Calculated properties

B3LYP-D4/C-PCM predicts that the intermediate in the aqueous oxidation of the Ge-Si bond of GeF3-SiH3 (a cluster model of SiGe) by HO2⁻ (3 further explicit waters, etchant at 1 mol/L, multistep oxidation; at this point: with the bond broken and nothing in its place) has a r(Ge–Si_leaving) of 5.286 Å.
HSE06 on r2SCAN geometries predicts that an O atom (bonded to 1 In, 1 Ga and 1 Zn; 2.94 Å from the defect) at an O vacancy holding one H (charge +1; as H on metal; the missing O was bonded to 1 Ga and 2 Zn; nearest metals Zn at 1.9 Å, Ga at 1.9 Å, Zn at 2.3 Å, Zn at 3.5 Å and In at 3.6 Å) in amorphous phase of In-Ga-Zn-O with 1:1:4 cation stoichiometry (remark: such values missed their lab check; a learned potential made the glass) has a ¹⁷O quadrupolar coupling constant C_Q of -4.44 MHz.
binary-encounter-Bethe (BEB) theory on Hartree-Fock orbitals with an ωB97M-V threshold gives gaseous ZrCl3(NHMe) (name: trichloro(methylamido)zirconium) (remark: not checked against measurements; Hartree-Fock's electronic state may differ from DFT's) a peak total electron-impact ionisation cross-section of 17.5 Å² and an electron energy at the peak of the ionisation cross section of 74 eV.
transition-state theory on r2SCAN+rVV10 predicts that bis(tert-butylimido)bis(dimethylamido)molybdenum adsorbed on a full inhibitor layer of bis(dimethylamino)dimethylsilane (bound by SiMe2(NMe2)2 → SiC4H12N* + C2H6N*; 1.3 per nm²) on clean (110) surface of tungsten (1.48 nm² supercell) (remark: not checked against measurements; with estimated vibrations) has a log10 of the first-order rate constant for molecular desorption in s⁻¹ at 150 °C of 11.8.
optB88-vdW//rev-vdW-DF2 gives SiH4 adsorbed on Cl-precovered Mo(110) with 8.9 Cl atoms per nm² (surface cell area 1.12 nm²) (remark: the same calculation in rev-vdW-DF2 missed its lab check on clean surfaces; an adsorbed state may be short-lived; it may split as it lands; it binds differently on the clean surface) an adsorption energy difference from the bare surface (positive if weaker) of 2.01 eV.
transition-state theory on RPBE predicts that a Co adatom on a pseudomorphic monolayer of Ni on Co(0001) (remark: not checked against measurements; the added element's arrangement is assumed) has a k_hop per path along the easiest direction (T = 25 °C) of 5.1e+10 s⁻¹ and a k_hop per path along the easiest direction (T = 100 °C) of 1.1e+11 s⁻¹.
DFT (r2SCAN) gives C15 YPt2 (r2SCAN-relaxed structure) a ρ₀λ product (constant mean free path approximation) of 17.8 ×10⁻¹⁶ Ω m².
r2SCAN+rVV10 predicts that the removal of one surface atom as SiH4(g) on initially bare NiSi(010) surface (Pnma, shortest axis b) at an adsorbed H coverage of 10.6 nm⁻² (1.13 nm² surface cell) (remark: not checked against measurements; a rebuilt layer, which a real surface needn't reach; an upper bound; the starting surface has a lower form) has a minimum removal energy over the sites sampled, any ligands coming from the surface of 3.59 eV.
r2SCAN+rVV10 predicts that HfO2 in the polar orthorhombic phase (space group Pca2_1, No. 29) with uncompensated V_O on 3.12% of O sites (Hf32O62 cell, film with (001) orientation at -2% equibiaxial strain) (remark: not checked against measurements) has a unit-cell edge length a of 5.126 Å, a b-axis length of 4.915 Å and a lattice parameter c of 5.094 Å.
PBE0-D3(BJ)/SMD//B3LYP-D4 gives the aqueous process that converts H2O + Y(OH)2(OYF(OH)(H2O))(H2O) to YF(OH)2(H2O) + Y(OH)3(H2O) (pure water as a continuum only, non-dissociated solutes at 1 mol/L) (remark: checked against only a few measurements) a ΔG at 25 °C of 45.6 kJ mol⁻¹.
RPBE//rev-vdW-DF2 predicts that Pd3Si (Pnma) (remark: not checked against measurements; counts from a falsely ferromagnetic state of an element) has a harmonic formation free energy at 200 °C of -0.601 eV/atom, a harmonic formation free energy at 300 °C of -0.603 eV/atom and a harmonic formation free energy at 400 °C of -0.604 eV/atom.
r2SCAN ΔSCF on HSE06 geometries gives an O atom (bonded to 2 Si at 1.65 Å with an angle of 116°; 3.9 Å from the defect's centre; 4.2 Å into the amorphous SiO2 from the interface) at a Si dangling bond (backed by three C) with added F (charge 0; 0.5 Å into the amorphous SiO2 from the interface) in a stack of 4H-SiC(1-100) with an overlayer of SiO2 (remark: atoms' shifts narrowly missed their lab check; one small model of the interface) a ΔEB(O 1s) relative to the same atom in the defect-free system of -0.08 eV.